With a fit to the RPA's screening (on r2SCAN's bands), we obtain for Al$_3$Sm$_5$BaSi$_9$ON$_{20}$ (space group P1, triclinic) an inverse screening length of 1.39 Å⁻¹.
With r2SCAN, we obtain for Ir$_2$Nb (space group I4$_1$/amd, tetragonal) a bulk modulus of 309 GPa.
Calculations on Na3LaTa4O12F2 (space group R-3m) with r2SCAN yield a net magnetization of 0.00 Bohr magnetons per atom.
With r2SCAN, we obtain for ilmenite BiAgO$_3$ a net magnetization of 0.00 Bohr magnetons per atom.